* NbHf2Se2Te4 in P3m1: optPBE-vdW E_form -0.68 eV/atom
* Ag2Zn3Tl3 in R32: vdW-DF-cx E_form 0.18 eV/atom
* UCo4In in F-43m: PET-OMat-S (machine-learned potential) E_form -0.09 eV/atom
* WPt4Ag3 in I4/mmm: DFT (PBEsol) E_form -0.02 eV/atom
* Ti5Zn3 in Cmmm: DFT-LDA (remark: doubtful: it includes the strain energy of another functional's geometry) E_form -0.13 eV/atom
* Ti2WMoS8 in Imm2: OFR2 (remark: doubtful: it includes the strain energy of another functional's geometry) E_form -1.13 eV/atom
* HfTiNb2Se2Te6 in P1: HSE06+D3(BJ) (remark: doubtful: it includes the strain energy of another functional's geometry) E_form -0.75 eV/atom
* Hf5C4O in R-3m: MACE-MPA-0 (machine-learned potential) E_form -1.39 eV/atom
* LaAg2Zn in C2/c: BEEF-vdW (remark: doubtful: it includes the strain energy of another functional's geometry) E_form -0.23 eV/atom
* C10H10At2N2Pd in C2/m: HSE06 hybrid DFT (remark: doubtful: it includes the strain energy of another functional's geometry) E_form -0.12 eV/atom
* TlLaIn2Cl6 in R3: HSE06 hybrid DFT E_form -1.59 eV/atom
* Y2AuAg3 in P4mm: vdW-DF-cx E_form -0.50 eV/atom
* Ca2MgPd4Ga3 in P-4m2: PET-OMat-S (machine-learned potential) E_form -0.72 eV/atom
* MgSc3Rh3Zn2 in Amm2: DFT (PBEsol) E_form -0.62 eV/atom
* Cu2CoCl4 in I-42m: r2SCAN+rVV10 (remark: doubtful: it includes the strain energy of another functional's geometry) E_form -0.78 eV/atom
* SnGe2Br6 in C2/m: r2SCAN+rVV10 E_form -0.83 eV/atom
* Ge6Si3C in I-4m2: TM (remark: doubtful: it includes the strain energy of another functional's geometry) E_form 0.24 eV/atom
* MnFe2Al in F-43m: SCAN (remark: not the ground state) E_form -0.22 eV/atom
* FrHgCu2S2 in C2/m: DFT (PBEsol) E_form -0.37 eV/atom
* CaScMg4Cu4 in P-1: HSE06 hybrid DFT E_form -0.06 eV/atom
* GaBNAs in Pmm2: r2SCAN meta-GGA E_form -0.09 eV/atom
* SnGeTe2 in R-3m: PET-OMAD-S (machine-learned potential) E_form -0.19 eV/atom
* TiTaNiAl5 in P2: HSE06 hybrid DFT (remark: doubtful: it includes the strain energy of another functional's geometry) E_form -0.33 eV/atom
* SrAg6Sn2 in P4/mmm: SCAN+rVV10 E_form -0.20 eV/atom
* Tl2LiCrH6 in P-3m1: DFT (PBEsol) E_form 0.10 eV/atom
* AuSnCo6In4 in P3m1: DFT (PBEsol) E_form 0.19 eV/atom
* MgHgZnS3 in Imm2: DFT (PBEsol) E_form -0.81 eV/atom
* MgMnCu4Zn2 in P4/mmm: optPBE-vdW (remark: doubtful: it includes the strain energy of another functional's geometry) E_form -0.03 eV/atom
* MnCr2GeSe6 in R3: rSCAN (remark: doubtful: it includes the strain energy of another functional's geometry) E_form -0.59 eV/atom
* Ga2Al4P3As3 in Cm: r2SCAN+D4 (remark: doubtful: it includes the strain energy of another functional's geometry) E_form -0.60 eV/atom
* Zr2Nb2Ge3 in C2/m: PET-OMat-S (machine-learned potential) E_form -0.43 eV/atom
* CsRbBr2I4 in R-3m: MS0 E_form -0.98 eV/atom